Within r2SCAN+rVV10, lithium incorporated on the copper sublattice (site 1 of 3) in CoCu$_5$Sn$_6$ (R$\bar{3}$) (1 in every 20 substituted) is found to have an average DOS within approximately ±0.4 eV of the Fermi level of 0.428 states/eV per atom.
Sr3PdP4 (Immm) was studied in r²SCAN, where its lattice parameter along the a axis equals 4.677 Å, its unit-cell edge length b equals 5.511 Å, its c-axis lattice parameter equals 15.26 Å, its mass density equals 4.163 g cm⁻³, its average nearest-neighbor distance ⟨d$_{NN}$⟩ equals 2.584 Å and its shortest nearest-neighbor distance equals 2.242 Å.
A slab cut parallel to the (11$\bar{2}$0) plane of AlBaHSn (about 11 Å thick, orientation given in the ordered crystal's axes, with iodine in place of the outermost hydrogen) was studied in mTASK, where its E$_{vac}$ − E$_{CBM}$ equals 3.0 eV.
A neutral sulfur vacancy (site 2 of 7) in In$_2$S$_7$Sn$_3$ (P2$_1$/m) (48-atom simulation cell, with respect to the elemental phases) was studied in r2SCAN+SOC (remark: doubtful: it includes the strain energy of another functional's geometry), where its ΔE$_f$ equals 1.7 eV.